C vacancy near the interface of SiO2 on 4H-SiC(11-20), 4H-SiC region, 3.8 Å from interface no. 1, 4 Si in the site's first coordination shell / TASK (remark: one site in one model; the same calculation in HSE06 missed its lab check) / transition level above valence band of 4H-SiC (+2/+1): 1.30 eV / transition level above valence band of 4H-SiC (+1/0): 1.46 eV / transition level above valence band of 4H-SiC (0/-2): 2.51 eV